Computed values

r²SCAN+rVV10 run on SiO2(0001) (α-quartz, 9.7 geminal SiOH/nm²), etch step (*O)SiF3 + HBr(g) → *OH + SiBrF3(g) (HBr breaking the last Si-O back bond; once the site has reacted with 1 HF), 1.44 nm² cell (remark: charges from the smooth valence density) finished: Bader charge of the reacting O atom at the transition state = -1.57 e, Bader charge of the reacting Si atom at the transition state = 3.22 e, Bader charge of the reacting Br atom at the transition state = -0.66 e, Bader charge of the reacting H atom at the transition state = 0.69 e